Within r²SCAN+rVV10, a polar Pca2_1 Hf$_{0.5}$Zr$_{0.5}$O$_{2}$(001) slab between two TiN(110) electrodes held at the same potential (8 cation planes thick, ordered alloy, rock-salt TiN strained to fit the film, abrupt single-domain model, polarization counted from cubic fluorite, at the interface that the polarization points away from) (remark: not checked against measurements; the film reconstructed here) is found to have a surface density of contacts between the film's O and the electrode's Ti of 15.1 per nm², a length of the shortest contact between oxygen in the film and titanium in the electrode of 2.01 Å, a mean contact distance between the film's oxygen and the electrode's titanium atoms of 2.09 Å, a surface density of contacts between the film's Zr and the electrode's N of 3.8 per nm², a length of the shortest contact between zirconium in the film and nitrogen in the electrode of 2.24 Å and a mean contact distance between the film's zirconium and the electrode's nitrogen atoms of 2.44 Å.